Computed values

α-cristobalite SiO2(101) slab with single (Q3) silanols at a coverage of 4.9 nm⁻², surface O atom (bonded to Si, and to Hf of the adsorbate; 0.4 Å below the adsorbate-free surface's top heavy atom) beside the adsorbed product of the step Hf-O-H* + ZrCl4 → Hf-O-ZrCl3* + HCl (earlier: HfCl4 binds at O-H and loses Cl as HCl, then H2O replaces the grafted group's Cl with OH, releasing HCl (three times)), θ = 0.61 nm⁻² by r²SCAN on r²SCAN+rVV10 geometries (remark: the product may have lower forms) → Bader charge of O (ground state) -1.44 e, Bader charge of O (with the core hole, counting its charge) -0.82 e
monoclinic HfO2, S-for-O substitution (S(O)), charge 0, on the O site with 3 Hf at 2.04 to 2.14 Å, atom: O with 4 Hf at 2.08 to 2.26 Å, 4.3 Å from the defect by r2SCAN meta-GGA → Bader charge of O (ground state) -1.34 e, change in the Bader charge of O (from the perfect crystal) 0.01 e
sapphire (Al2O3), Co-for-Al substitution (Co(Al)), defect charge of 0 by r2SCAN meta-GGA → Bader charge of O (mean over 6 atoms 1.9 Å from the defect's centre) -1.50 e, Bader charge of Al (one atom 2.6 Å from the defect's centre) 2.51 e, Bader charge of Al (mean over 3 atoms 2.8 Å from the defect's centre) 2.51 e, Bader charge of O (mean over 3 atoms 3.2 Å from the defect's centre) -1.67 e, Bader charge of Al (mean over 2 atoms 3.3 Å from the defect's centre) 2.51 e